Crystal & Space group & System & Functional & Bulk modulus B$_{0}$ [GPa] \\
\hline
CdGa2GeAs4 & I-42m & on the lattice of CdGa2SnAs4 & PBEsol & 50 \\
ordered GeS$_{0.5}$Se$_{0.5}$ & R3m, no. 160 & - & rVV10 & 33 \\
RhIrCr$_{4}$Si$_{2}$ & P$\bar{4}$m2, no. 115 & - & PET-OMat-S (machine-learned potential) & 210 \\
Zr2CdN & Cmcm & on the lattice of Zr2ZnN & r2SCAN & 201 \\
GaRu$_{4}$Ge$_{3}$ & R3, no. 146 & - & SevenNet-l3i5 (machine-learned potential) & 151 \\
Be2C & Fm-3m & - & AFQMC & 211 \\
Pd$_{2}$CoFe$_{3}$ & C2/m, no. 12 & - & PBEsol & 200 \\
CdSiCl$_{6}$ & R$\bar{3}$, no. 148 & - & r2SCAN & 34 \\